DFT results

Compound	Symmetry	Theory	Formation enthalpy [eV/atom]
stannite-type copper magnesium tin selenide	-	r2SCAN+rVV10	-0.60
kesterite Na2S4SnZn	-	r²SCAN	-1.00
AuInMg	P-62m, hexagonal	r²SCAN	-0.42
Ca3PbS4	Pmmm, orthorhombic	r2SCAN+rVV10	-2.02